First-principles data

DFT-LDA predicts that AlGa3Te2Se2 (Cm) (remark: doubtful: it includes the strain energy of another functional's geometry) has a mixing energy relative to Al2TeSe and Ga2TeSe in the R3m structure of -6.623 meV/atom.